Simulation summary

Crystal  Space group  Case  Theory  E_vac − EF [eV]
CaPdAuAg  No. 119  (100) face, film thickness 4.2 Å  optB88-vdW  3.30
CaZn₃Ga  No. 107  (100) face, film thickness 8.3 Å  hybrid DFT (HSE06)  3.34